gaseous Fe(dmamp)3, dmamp: 1-dimethylamino-2-methyl-2-propoxo
functional: PBE0-D3(BJ)
magnitude of the dipole moment: 0.33 D
E_HOMO: -5.92 eV
calculated E_gap (HOMO-LUMO): 4.69 eV
zero-point correction: 1577.6 kJ/mol
standard entropy S° at 298 K: 818 J/(mol K)
harmonic wavenumber of the strongest infrared band: 3006 cm⁻¹

gaseous La(thd)3, thd: 2,2,6,6-tetramethyl-3,5-heptanedionato
functional: PBE0-D3(BJ)
magnitude of the dipole moment: 0.10 D
E_HOMO: -6.40 eV
calculated E_gap (HOMO-LUMO): 5.19 eV
zero-point correction: 2217.1 kJ/mol
standard entropy S° at 298 K: 1148 J/(mol K)
harmonic wavenumber of the strongest infrared band: 1630 cm⁻¹

gaseous Ti(C16H34N2O2)(OiPr)2 (C16H34N2O2 has SMILES CN(CCN(C)CC([O-])C(C)(C)C)CC([O-])C(C)(C)C), from the crystal with space group P-1, 2 formula units per primitive cell
functional: rev-vdW-DF2
net dipole moment: 4.37 D
Ti-O bond length (avg.): 1.882 Å
Ti-N bond length (avg.): 2.359 Å

gaseous Al(C2H5)2(CH3)
functional: ωB97X-D3(BJ)
permanent electric dipole moment (μ): 0.10 D

gaseous GaCl2(acac), acac: acetylacetonato
functional: PBE0-D3(BJ)
magnitude of the dipole moment: 6.73 D
E_HOMO: -7.82 eV
calculated E_gap (HOMO-LUMO): 5.47 eV
zero-point correction: 304.9 kJ/mol
standard entropy S° at 298 K: 460 J/(mol K)
harmonic wavenumber of the strongest infrared band: 1640 cm⁻¹

isolated system of one neutral yttrium atom and one neutral ruthenium atom, lowest electronic state located, positive if the negative end points away from Ru
functional: scalar-relativistic r2SCAN
net electric dipole at a pair distance of 0.7 Å: -3.39 D
net electric dipole at a pair distance of 0.8 Å: -1.77 D
net electric dipole at a pair distance of 0.9 Å: -1.66 D
net electric dipole at a pair distance of 1 Å: -2.35 D
net electric dipole at a pair distance of 1.1 Å: -3.04 D
net electric dipole at a pair distance of 1.2 Å: -3.52 D

isolated system of one neutral beryllium atom and one neutral calcium atom, lowest electronic state located, positive if the negative end points away from Ca
functional: scalar-relativistic r2SCAN
net electric dipole at a pair distance of 1.3 Å: 4.99 D
net electric dipole at a pair distance of 1.4 Å: 4.58 D
net electric dipole at a pair distance of 1.5 Å: 4.27 D
net electric dipole at a pair distance of 1.6 Å: 4.20 D
net electric dipole at a pair distance of 1.8 Å: 4.69 D
net electric dipole at a pair distance of 2 Å: 5.37 D

gaseous [BMe2(NEtMe)]2
functional: PBE0-D3(BJ)
magnitude of the dipole moment: 0.64 D
E_HOMO: -7.13 eV
calculated E_gap (HOMO-LUMO): 6.89 eV
zero-point correction: 1016.0 kJ/mol
standard entropy S° at 298 K: 530 J/(mol K)
harmonic wavenumber of the strongest infrared band: 1037 cm⁻¹

gaseous W(CO)3(N2), name: tricarbonyl(dinitrogen)tungsten
functional: ωB97M-V without VV10//ωB97X-D3(BJ)
magnitude of the dipole moment: 5.73 D

gaseous SiCl2(SMe), name: dichloro(methanethiolato)silicon
functional: ωB97M-V without VV10//ωB97X-D3(BJ)
magnitude of the dipole moment: 2.28 D

isolated system of one neutral bromine atom and one neutral molybdenum atom, lowest electronic state located, positive if the negative end points away from Mo
functional: scalar-relativistic r2SCAN
net electric dipole at a pair distance of 0.7 Å: -2.78 D
net electric dipole at a pair distance of 0.8 Å: -1.65 D
net electric dipole at a pair distance of 0.9 Å: -1.15 D
net electric dipole at a pair distance of 1 Å: -0.39 D
net electric dipole at a pair distance of 1.1 Å: -2.25 D
net electric dipole at a pair distance of 1.2 Å: -1.21 D

isolated system of one neutral potassium atom and one neutral mercury atom, lowest electronic state located, positive if the negative end points away from Hg
functional: scalar-relativistic r2SCAN
net electric dipole at a pair distance of 1.3 Å: -5.17 D
net electric dipole at a pair distance of 1.4 Å: -5.71 D
net electric dipole at a pair distance of 1.5 Å: -6.06 D
net electric dipole at a pair distance of 1.6 Å: -6.29 D
net electric dipole at a pair distance of 1.8 Å: -6.52 D
net electric dipole at a pair distance of 2 Å: -6.64 D

gaseous Y(mmp)3, mmp: 1-methoxy-2-methyl-2-propoxo
functional: PBE0-D3(BJ)
magnitude of the dipole moment: 2.46 D
E_HOMO: -6.38 eV
calculated E_gap (HOMO-LUMO): 6.07 eV
zero-point correction: 1250.4 kJ/mol
standard entropy S° at 298 K: 766 J/(mol K)
harmonic wavenumber of the strongest infrared band: 1138 cm⁻¹

isolated system of one neutral sodium atom and one neutral chlorine atom, lowest electronic state located, positive if the negative end points away from Cl
functional: scalar-relativistic r2SCAN
net electric dipole at a pair distance of 1.5 Å: -5.80 D
net electric dipole at a pair distance of 1.6 Å: -6.22 D
net electric dipole at a pair distance of 1.8 Å: -6.83 D
net electric dipole at a pair distance of 2 Å: -7.48 D

isolated system of one neutral lithium atom and one neutral ruthenium atom, lowest electronic state located, positive if the negative end points away from Ru
functional: scalar-relativistic r2SCAN
net electric dipole at a pair distance of 0.8 Å: 2.69 D
net electric dipole at a pair distance of 0.9 Å: 2.42 D
net electric dipole at a pair distance of 1 Å: 2.06 D
net electric dipole at a pair distance of 1.1 Å: 1.64 D
net electric dipole at a pair distance of 1.2 Å: 1.21 D
net electric dipole at a pair distance of 1.3 Å: 0.68 D

gaseous W(PF3), name: (trifluorophosphine)tungsten
functional: ωB97M-V without VV10//ωB97X-D3(BJ)
remark: a ground state's spin is unsure
magnitude of the dipole moment: 4.31 D

gaseous W(CO)5(thf), thf: tetrahydrofuran
functional: PBE0-D3(BJ)
magnitude of the dipole moment: 7.73 D
E_HOMO: -6.05 eV
calculated E_gap (HOMO-LUMO): 4.10 eV
zero-point correction: 422.2 kJ/mol
standard entropy S° at 298 K: 577 J/(mol K)
harmonic wavenumber of the strongest infrared band: 2043 cm⁻¹

gaseous HfMe(NMe2), name: (dimethylamido)(methyl)hafnium
functional: ωB97M-V without VV10//ωB97X-D3(BJ)
remark: the spin-orbit correction may lower a closed shell slightly too much
magnitude of the dipole moment: 1.66 D

an isolated pair of neutral Ni and Zr atoms, lowest electronic state found, positive if the Zr end is positive
functional: scalar-relativistic r2SCAN
net electric dipole at a pair distance of 0.25 Å: -1.11 D
net electric dipole at a pair distance of 0.3 Å: 6.11 D
net electric dipole at a pair distance of 0.35 Å: 4.77 D
net electric dipole at a pair distance of 0.4 Å: 3.09 D
net electric dipole at a pair distance of 0.45 Å: 1.84 D
net electric dipole at a pair distance of 0.5 Å: 1.26 D

gaseous TaHBr4
functional: ωB97X-D3(BJ)
permanent electric dipole moment (μ): 0.52 D

isolated system of one neutral neon atom and one neutral lead atom, lowest electronic state located, positive if the negative end points away from Pb
functional: scalar-relativistic r2SCAN
net electric dipole at a pair distance of 0.6 Å: -1.26 D
net electric dipole at a pair distance of 0.7 Å: -0.25 D
net electric dipole at a pair distance of 0.8 Å: -0.30 D
net electric dipole at a pair distance of 0.9 Å: -3.63 D
net electric dipole at a pair distance of 1 Å: -5.82 D
net electric dipole at a pair distance of 1.1 Å: -4.80 D

gaseous InBr3(OMe2)
functional: PBE0-D3(BJ)
magnitude of the dipole moment: 5.02 D
E_HOMO: -8.17 eV
calculated E_gap (HOMO-LUMO): 6.09 eV
zero-point correction: 221.5 kJ/mol
standard entropy S° at 298 K: 481 J/(mol K)
harmonic wavenumber of the strongest infrared band: 928 cm⁻¹

gaseous Cu(CH3N(CH3)CHCH(CH3)O)(dmap), dmap: 1-dimethylamino-2-propoxide
functional: ωB97X-D3(BJ)
permanent electric dipole moment (μ): 1.17 D

gaseous PH2(tBu), name: (tert-butyl)phosphine
functional: ωB97M-V without VV10//ωB97X-D3(BJ)
magnitude of the dipole moment: 1.20 D

gaseous H2O2
functional: PBE0-D3(BJ)
μD: 1.78 D
E_HOMO: -8.29 eV
calculated ΔE_HOMO-LUMO: 7.99 eV
vibrational zero-point energy: 71.0 kJ/mol
standard entropy S° at 298 K: 232 J/(mol K)

isolated system of one neutral beryllium atom and one neutral tungsten atom, lowest electronic state located, positive if the negative end points away from W
functional: scalar-relativistic r2SCAN
net electric dipole at a pair distance of 0.15 Å: 0.14 D
net electric dipole at a pair distance of 0.2 Å: 0.21 D
net electric dipole at a pair distance of 0.25 Å: 0.64 D
net electric dipole at a pair distance of 0.3 Å: 0.85 D
net electric dipole at a pair distance of 0.35 Å: 1.03 D
net electric dipole at a pair distance of 0.4 Å: 1.21 D

gaseous SiCl3(SH)
functional: PBE0-D3(BJ)
magnitude of the dipole moment: 1.06 D
E_HOMO: -8.22 eV
calculated E_gap (HOMO-LUMO): 7.41 eV
zero-point correction: 40.4 kJ/mol
standard entropy S° at 298 K: 365 J/(mol K)
harmonic wavenumber of the strongest infrared band: 598 cm⁻¹

gaseous AlMe2(SiCl3)
functional: PBE0-D3(BJ)
magnitude of the dipole moment: 3.36 D
E_HOMO: -7.56 eV
calculated E_gap (HOMO-LUMO): 5.64 eV
zero-point correction: 202.0 kJ/mol
standard entropy S° at 298 K: 482 J/(mol K)
harmonic wavenumber of the strongest infrared band: 749 cm⁻¹

gaseous Zn(C2H5)(CH3)
functional: ωB97X-D3(BJ)
permanent electric dipole moment (μ): 0.09 D

an isolated pair of neutral P and As atoms, lowest electronic state found, positive if the As end is positive
functional: scalar-relativistic r2SCAN
net electric dipole at a pair distance of 1.8 Å: 0.35 D
net electric dipole at a pair distance of 2 Å: 0.47 D

gaseous B(CH3)2(OCHO)
functional: ωB97X-D3(BJ)
permanent electric dipole moment (μ): 1.78 D

isolated system of one neutral titanium atom and one neutral antimony atom, lowest electronic state located, positive if the negative end points away from Sb
functional: scalar-relativistic r2SCAN
net electric dipole at a pair distance of 2 Å: -4.14 D
net electric dipole at a pair distance of 2.2 Å: -5.00 D
net electric dipole at a pair distance of 2.4 Å: -5.31 D